| compound | case | theory | remark | difference in gas-referenced transition-state energy between the covered and clean surfaces (covered − clean) [eV] |
|---|---|---|---|---|
| reaction Ru(tmm)(CO)3* → Ru(tmm)(CO)2* + CO* on Ru(10-15) precovered with 11.8 H per nm² | 1.69 nm² cell, tmm: trimethylenemethane | r2SCAN+rVV10//rev-vdW-DF2 | the same calculation in rev-vdW-DF2 missed its lab check on clean surfaces' barriers; the clean surface's value is doubtful | 1.19 |
| CH3CH(CH3)OH* → CH3C(CH3)OH* + H* on Mo(110) precovered with 2.9 (CH3)3CN/nm² | 1.75 nm² of surface per periodic cell | RPBE//rev-vdW-DF2 | the clean surface's cell may differ in width | 1.79 |
| reaction IrCp(CO)2* → IrCp(CO)* + CO* on Ir(111) precovered with 7.4 O per nm² | 1.61 nm² of surface per periodic cell | RPBE//rev-vdW-DF2 | it binds differently on the clean surface | 1.20 |
| CH3OH* dissociating to CH2OH* + H* on Rh(111) at 2.5 Me-amd/nm² | 1.57 nm² cell, Me-amd: N,N'-dimethylacetamidinate | optB88-vdW//rev-vdW-DF2 | the same calculation in rev-vdW-DF2 missed its lab check on clean surfaces' barriers; it binds differently on the clean surface; the clean surface's cell may differ in width | -0.01 |